Crystal; Symmetry; System; Method; Remark; Result
beta-gallium oxide; C2/m, No. 12; Hf_Ga–C_O center; r2SCAN; "the host may rearrange around C_O–Hf_Ga(+3); the host may rearrange around C_O–Hf_Ga(+2)"; (+3/+2) charge transition level above the VBM 0.97 eV
tetragonal Ga₂TeSe₄; I4/m, No. 87; F_Se center; HSE06; -; "(+1/-1) charge transition level above the VBM 1.31 eV; (+1/-1) charge transition level below the CBM 0.89 eV"